Computed values

gamma′-Ni3Al / HSE03 / net magnetic moment: 0.3 μB/atom; vs expt.: saturation moment per atom = 0.0575 μB (L12)
RuCo5 [P-62m] / RPA@PBEsol (remark: doubtful: it includes the strain energy of another functional's geometry) / formation energy: 0.1 eV/atom
Pt3Si [C2/m] / r2SCAN+D3(BJ)-ATM / volume: 15 Å³/atom
ZnSiN2 [R3m] / DFT (PBEsol) / mean electron effective mass: 0.22 m_e
CdMnSi [P4/nmm], on the lattice of MgMnSi / MS2 / density of states within about 0.2 eV of the Fermi level: 0.517 states/eV per atom / spin polarisation near the Fermi level: -37.09 % / largest spin moment on one atom: 2.193 μB
Pd5SnTe2 [I4/mmm] / rev-vdW-DF2 / volume: 20 Å³/atom
Ba2Cu2BiAs [Pmmn] / PET-MAD-S 1.6 (machine-learned potential) / volume: 28 Å³/atom
Cs2MgCoAg2S4 [C222] / DFT (PBEsol) / mean electron effective mass: 0.89 m_e
NpNi2Si2 [I4/mmm], ε_biax = +1.5% in the (110) plane / AM05 / net magnetic moment: 0.3 μB/atom
CrRuFeAl [F-43m] / DFT (PBEsol) / elastic constant C12: 164.7 GPa / elastic constant C44: 120.2 GPa / largest spin moment on one atom: 1.084 μB / Poisson's ratio (Hill average): 0.290 / longitudinal speed of sound in a polycrystal: 6.976 km/s / transverse speed of sound in a polycrystal: 3.796 km/s
Mg2ZnAl [Amm2] / DFT (r2SCAN) / formation energy: 0.0 eV/atom
Ru2MoAl7Co [Cm] / PBEsol+SOC / net magnetic moment: 0.1 μB/atom
ZrNbMnFe [F-43m] / DFT (PBEsol) / volume: 15 Å³/atom
TaW2 [Fd-3m] / WC / density of states within about 0.2 eV of the Fermi level: 0.936 states/eV per atom
LiScO2 [R-3m] / SevenNet-l3i5+D3(BJ) (machine-learned potential) / lowest optical phonon at the zone centre (negative if imaginary): -163.0 cm⁻¹
BaHgSi [P63/mmc] / MACE-MPA-0 (machine-learned potential) (remark: without LO-TO splitting) / highest zone-center phonon frequency: 203 cm-1